Computed values

We ran r2SCAN+rVV10 on the reaction HfCp2Me2 → Hf(C5H5)2Me* + Me* (HfCp2Me2 = bis(cyclopentadienyl)dimethylhafnium) at a full inhibitor layer of ethanol (bound by EtOH → C2H5O* + ½ H2; 6.7 per nm²), less one molecule per cell, on clean W(110) surface (supercell area of 1.48 nm²) (remark: an unconfirmed saddle; the reference layer relaxed to a lower form) and found that its interatomic distance between the reacting hafnium and carbon atoms at the transition state is 3.33 angstrom and its interatomic distance between the reacting carbon and tungsten atoms at the transition state is 2.96 angstrom.